DFT results

tetragonal BBeP2 (space group #122) by derived from the RPA on formation and cohesion (on PBEsol's orbitals) → ΔE_f per P atom (RPA) -0.36 eV
NbP (space group I41md) by derived from the RPA on formation and cohesion (on PBEsol's orbitals) → ΔE_f per P atom (RPA) -2.18 eV